Formula; Space group; Method; Energy of formation [eV/atom]
Li2B3N3Br2; P321; r²SCAN+rVV10; -1.51
Na5Hg3; P63/mcm; r²SCAN+rVV10; -0.19
CaLa2SbPo2; P-3m1; r²SCAN+rVV10; -1.58
Na2PtS2; Cmc21; r²SCAN+rVV10; -1.01